DFT results

## PtPd3Fe4 (C222, orthorhombic)
GGA-PBEsol results
formation energy referenced to the I41/amd phases of FePt and FePd: -8.794 meV/atom
Poisson's ratio (Hill): 0.341
longitudinal sound speed in the polycrystalline material: 5.101 km s⁻¹
transverse wave speed cT in a polycrystalline solid: 2.509 km s⁻¹
Debye characteristic temperature from elastic data: 354.1 K